First-principles data

- a-SiO$_{2}$ (4.1 OH/nm²), band of the symmetric C-H stretch of CH3 bonded to N (2 modes per cell) at the reacting site after the step O-H* + O-Hf(C5H5)(NMe2)2* → (O)2Hf(C5H5)(NMe2)* + HNMe2 (earlier: HfCp(NMe2)3 binds at O-H and loses NMe2 as HNMe2), in-plane cell area of 1.5 nm²: DFT (PBEsol) (remark: not checked against measurements; one small patch, and a learned potential made the glass; the product may have lower forms; rough, from few k-points) infrared intensity per cell, sum of the two in-plane polarizations 350 km/mol
- bare buckled-dimer Si(100)-p(2×2) surface, band of the rock of CH3 bonded to Si (the highest in wavenumber of 3 such; 3 modes per cell) at the reacting site after the step SiMe3Cl → SiMe3* + Cl*, in-plane cell area of 1.2 nm²: rev-vdW-DF2 (remark: not checked against measurements; the product may have lower forms) out-of-plane IR intensity per cell 57 km/mol